At the hybrid DFT (HSE06) level, Ag3 Ce1 Cl7 (space group Cm, #8) shows a computed smallest direct gap of 1.40 eV, a bandgap calculated with spin–orbit coupling (SOC) of 1.23 eV and a computed lowest direct bandgap including spin-orbit interaction of 1.24 eV.

At the r2SCAN+U+rVV10 level, Cl6 K1 Mn2 Tl1 (space group C2/c, #15) shows a computed smallest direct gap of 4.71 eV and a bandgap calculated with spin–orbit coupling (SOC) of 4.43 eV.

According to hybrid DFT (HSE06), Ag1 F5 K1 Rb2 (space group C2/m, #12) has a computed smallest direct gap of 1.95 eV.

At the hybrid DFT (HSE06) level, C₁₀H₂₂Br₂N₄O₂ (space group P-1, #2) shows a computed smallest direct gap of 5.78 eV and a bandgap calculated with spin–orbit coupling (SOC) of 5.61 eV.